Computed values

Crystal & Space group & lab value & Theory & Result \\
\hline
RbScO$_{2}$ & R-3m & - & r2SCAN & calculated density 4.60 g/cm³; energy relative to competing phases -22 meV/atom; E$_{coh}$ per atom 5.53 eV/atom \\
Mn$_{2}$Rh & I4/mmm & - & r2SCAN & calculated density 8.36 g/cm³; energy relative to competing phases -41 meV/atom; E$_{coh}$ per atom 4.37 eV/atom; N(E$_{F}$) 0.20 per eV per atom \\
mullite-type Bi$_{2}$Fe$_{4}$O$_{9}$ & - & density = 6530 kg/m³ & r²SCAN+U & calculated density 6.35 g/cm³; energy relative to competing phases 0 meV/atom \\
L12 Pt$_{3}$Pb & - & - & PBEsol & calculated density 19.55 g/cm³; energy relative to competing phases 25 meV/atom; N(E$_{F}$) 0.31 per eV per atom \\
Bi$_{3}$AsSe$_{3}$ & P2$_{1}$/m & - & r2SCAN & calculated density 7.20 g/cm³; energy relative to competing phases 50 meV/atom; E$_{coh}$ per atom 2.74 eV/atom \\
ErCuO$_{2}$ & R-3m & - & r²SCANh & calculated density 7.40 g/cm³; energy relative to competing phases 11 meV/atom \\
MgAg$_{2}$Cd & Fm-3m & - & r2SCAN & calculated density 8.00 g/cm³; energy relative to competing phases -9 meV/atom; E$_{coh}$ per atom 2.28 eV/atom; N(E$_{F}$) 0.26 per eV per atom \\
Zn$_{2}$TiON$_{2}$ & P6$_{3}$mc & - & r2SCAN & calculated density 5.18 g/cm³; energy relative to competing phases -2 meV/atom; E$_{coh}$ per atom 4.60 eV/atom \\
Mg$_{4}$ZnTe$_{5}$ & R3m & - & r²SCAN+rVV10 & calculated density 4.11 g/cm³; energy relative to competing phases 13 meV/atom; E$_{coh}$ per atom 3.06 eV/atom \\
Nb$_{3}$W$_{2}$Mo$_{4}$ & P-3m1 & - & r2SCAN & calculated density 11.63 g/cm³; energy relative to competing phases 9 meV/atom; E$_{coh}$ per atom 6.51 eV/atom; N(E$_{F}$) 0.45 per eV per atom \\
Zr$_{2}$TiSi$_{2}$ & P4/mbm & - & r2SCAN & calculated density 5.35 g/cm³; energy relative to competing phases 21 meV/atom; E$_{coh}$ per atom 5.98 eV/atom; N(E$_{F}$) 0.39 per eV per atom \\
Mg$_{2}$Pb$_{2}$AsP$_{3}$ & C2 & - & r²SCAN+rVV10 & calculated density 4.88 g/cm³; energy relative to competing phases 208 meV/atom; E$_{coh}$ per atom 3.14 eV/atom \\
AcPd$_{2}$Ge$_{2}$ & C2/c & - & PBEsol & calculated density 9.37 g/cm³; N(E$_{F}$) 0.55 per eV per atom \\
La$_{3}$As$_{2}$Se & Immm & - & r2SCAN & calculated density 6.09 g/cm³; energy relative to competing phases -5 meV/atom; E$_{coh}$ per atom 5.38 eV/atom; N(E$_{F}$) 0.31 per eV per atom \\
K2Mn3(HPO3)4 & R-3m & - & r²SCAN+U & calculated density 3.10 g/cm³; energy relative to competing phases -16 meV/atom \\
Y$_{5}$Hg$_{4}$Tl & P4/mmm & - & r2SCAN & calculated density 9.36 g/cm³; energy relative to competing phases 3 meV/atom; E$_{coh}$ per atom 3.02 eV/atom; N(E$_{F}$) 0.72 per eV per atom \\